Computed values

Ti₅Te (C2/m) | r2SCAN | average Ti-site bond length (10 nearest neighbors) 2.889 Å